crystal, space group, case, method, remark, result
"polar o-phase ZrO2 (Pca21, No. 29) with anion-site fractions of 1.56% N and 1.56% H", -, "zero stress, Zr32O62NH supercell, homogeneous switching via Pbcm with O atoms crossing the cation planes", HSE06 on r2SCAN+rVV10 geometries, not checked against measurements, polarization switching barrier 160.2 meV per formula unit
gas-phase dissociative ionization e⁻ + Al(EtCp)Me → AlMe⁺ + EtCp + 2 e⁻, -, -, CCSD(T)//ωB97X-D3(BJ), not checked against measurements, reaction threshold energy from thermochemistry at 0 K 9.78 eV
fluorinated wurtzite ZnO(10-10) (F coverage 11.9 nm⁻²), -, "Cl atom (in Cl3Ti; bonded to Ti, and to 2 Zn of the surface) of reacted TiCl4 (split into Cl3Ti (on F, O and Zn) and Cl (on Zn)), surface coverage 0.75 nm⁻²", HSE06 ΔSCF on r2SCAN+rVV10 geometries, "its lab check passed, but had no case like this; the surface is metastable, as it has a lower form; other products may be lower", "Cl 2p3/2 core ionization energy (relative to the vacuum level of the surface with no adsorbate, calibrated using one experimental peak) 206.18 eV"
OH-terminated amorphous InGaZnO4 (6.9 OH nm⁻²), -, "C atom (in C6H16HfN2; bonded to 3 H and C; 0.6 Å below the adsorbate-free surface's top heavy atom) of the adsorbed product of the step O-H* + O-Hf(NEtMe)3* → (O)2Hf(NEtMe)2* + HNEtMe (earlier: Hf(NEtMe)4 binds at O-H and loses NEtMe as HNEtMe), surface coverage 0.86 nm⁻²", HSE06 ΔSCF on r2SCAN+rVV10 geometries, "its lab check passed, but had no case like this; one small patch, and a learned potential made the glass; the surface is metastable, as it has a lower form; the product may have lower forms", "C 1s core ionization energy (relative to the vacuum level of the surface with no adsorbate, calibrated using one experimental peak) 289.67 eV"
V_O–H pair near the orthorhombic Hf0.5Zr0.5O2(100)/amorphous SiO2 heterointerface, -, depth into orthorhombic Hf0.5Zr0.5O2 from interface 1: 1.8 Å, r2SCAN, one site in one model; the defect moves or rebonds away from this site; the passivant doesn't stay bonded at the defect; a nearby site is lower; a lower state of another sort isn't counted; includes a wider rearrangement of the stack; its depth differs with its charge; not checked against measurements, binding energy (positive if bound) relative to a free H atom (Fermi level at the VBM of orthorhombic Hf0.5Zr0.5O2) 3.96 eV; binding energy (positive if bound) relative to a free H atom (Fermi level at mid-gap of orthorhombic Hf0.5Zr0.5O2) 1.73 eV
reactant complex (RC) for the insertion reaction RhCl(CO)2 + SiHCl → Rh(SiHCl2)(CO)2 in the gas phase, -, singlet spin state, r2SCAN-D4//ωB97X-D3(BJ), not checked against measurements, H − H(separated reactants) at 298 K -211.9 kJ/mol
monoclinic ZrO2, -, "Cl_O–C_O complex, charge 0, spin 1/2, on the O site with 4 Zr at a mean 2.21 Å and the O site with 3 Zr at a mean 2.09 Å, about C1 symmetry, nucleus: Zr with 6 O at 2.09 to 2.23 Å, 1 C at 2.27 Å and 1 Cl at 3.24 Å, 2.27 Å from the atom with the most spin", r2SCAN on HSE06 geometries, this charge is never the stable one; the isotropic part is numerically unsure by about 3 MHz; the isotropic part lacks core polarization; in a test radical the isotropic part was over 25% off the all-electron value, ⁹¹Zr isotropic hyperfine coupling constant 9.11 MHz
"HfO2 (monoclinic, (010) orientation) between TiN(001) electrode layers", -, "O atom (bonded to 1 Al at 1.77 Å, 1 Hf at 1.99 Å and 1 Ti at 2.04 Å; bonded to the added Al; 2.0 Å into the monoclinic HfO2(010) from the electrode's outer plane) at Al on Hf's site (3.3 Å into the monoclinic HfO2(010) from the electrode's outer plane) in a stack", r2SCAN ΔSCF, "atoms' shifts narrowly missed their lab check; one small model of the interface; the stack has a lower, rebuilt form", ΔEB(O 1s) relative to the same atom in the defect-free system -0.26 eV
the reaction WOCl4* → WOCl3* + Cl* on Si-terminated tetragonal WSi2(112) precovered with 18.5 W per nm², -, 1.24 nm² cell, RPBE//rev-vdW-DF2, an adsorbed state may be short-lived; it may split as it lands; the layer is metastable; further bonds break past the saddle; the top lies below the separated reactants or products, activation energy (Ea) relative to the adsorbed reactant state -0.06 eV
Si3N4, P63/m, "cleavage on the (11-21) plane, β-Si3N4-type structure, cut between atomic planes 0.52 Å apart, with Si outermost on both sides", PBEsol on rescaled r2SCAN geometries, not checked against measurements, "rigid W_sep (both faces together, unrelaxed) 8.23 J/m^2; rigid-block cohesive strength estimated at the separation of maximum traction in r2SCAN 64.4 GPa"
CH3C(CH3)N on Al-terminated Ni2Al3(10-11), -, -, optB88-vdW//rev-vdW-DF2, the same calculation in rev-vdW-DF2 missed its lab check, formation energy w.r.t. CH4(g) + NH3(g) + H2(g) 1.01 eV
Al2O3/SiO2 on Si(001), -, "Si dangling bond (backed by two Si and one O) (charge 0; spin moment 1 μB; 0.6 Å into the Si from the Si/SiO2 interface at the channel's upper face; nearest its centre are Si at 0.0 Å, O at 1.6 Å and Si at 2.3 Å) in a stack", PBEsol on HSE06 geometries, atoms' shifts narrowly missed their lab check; one small model of the interface, "defect-induced initial-state ΔEB(Si 2p) for one atom at a distance of 0.0 Å from the defect center 0.13 eV; defect-induced initial-state ΔEB(O 1s) for one atom at a distance of 1.6 Å from the defect center 0.11 eV; mean defect-induced chemical shift of the silicon 2p binding energy (initial state, 2 atoms at 2.3 Å from the defect centre) 0.06 eV; defect-induced initial-state ΔEB(Si 2p) for one atom at a distance of 3.2 Å from the defect center 0.04 eV; defect-induced initial-state ΔEB(O 1s) for one atom at a distance of 3.5 Å from the defect center 0.01 eV; mean defect-induced chemical shift of the silicon 2p binding energy (initial state, 2 atoms at 3.7 Å from the defect centre) 0.01 eV"